Simulation summary

crystal & symmetry & functional & bulk modulus B$_0$ [GPa] \\
\hline
VIrTe$_4$ & Cm & r2SCAN+rVV10 & 42 \\